DFT results

Q: What does r2SCAN+rVV10 give for the SnSe₃ (100) surface (space group P2₁/m)?
A: The surface energy is 0.28 J m-2.

Task: estimate the r2SCAN result for the NaTa₃N₅ (110) surface (space group Cmcm).
Answer: surface energy 1.18 J m-2

Q: What does r2SCAN give for the (11-20) surface of Zr2NiAl3 (space group R-3m)?
A: The surface energy is 1.97 J m-2.

Q: What does r2SCAN give for the In₅S₅Cl (100) surface (space group P2₁/m)?
A: The surface energy is 0.37 J m-2.